Simulation summary

β-Si3N4 (0001) surface with NH2 and NH densities of 6.0 and 6.0 nm⁻², respectively, reaction N-H* + SiH3(NSi2H6) → N-SiH3* + disilazane (first ligand exchange), A = 1.50 nm² per surface cell
functional: transition-state theory on HSE06-D3(BJ)//r2SCAN+rVV10
remark: r2SCAN+rVV10 missed its lab check on barriers; a higher saddle may lie on the way; a lower path may exist
common logarithm of the barrier-crossing frequency per free site, in s⁻¹, from the gas at 1 Torr and 100 °C: -4.7
common logarithm of the barrier-crossing frequency per free site, in s⁻¹, from the gas at 1 Torr and 200 °C: -3.9
common logarithm of the barrier-crossing frequency per free site, in s⁻¹, from the gas at 1 Torr and 300 °C: -3.3
common logarithm of the barrier-crossing frequency per free site, in s⁻¹, from the gas at 1 Torr and 400 °C: -2.9
common logarithm of the rate constant in s⁻¹ for the adsorbed reactant to cross the barrier at 100 °C: 0.0
common logarithm of the rate constant in s⁻¹ for the adsorbed reactant to cross the barrier at 200 °C: 2.4

clean TiN(100) surface, surface Ti atom (bonded to 5 N, and to N of the adsorbate; level with the adsorbate-free surface's top heavy atom; one of 2 alike) beside intact adsorbed benzotriazole, adsorption density 0.86 nm⁻²
functional: r2SCAN ΔSCF on r2SCAN+rVV10 geometries
remark: its lab check passed, but had no case like this
Ti 2p3/2 relative binding energy (substrate line set to zero): 0.12 eV
initial-state contribution to the Ti 2p3/2 core-level shift relative to the substrate peak: 0.19 eV
final-state contribution to the Ti 2p3/2 core-level shift relative to the substrate peak: -0.07 eV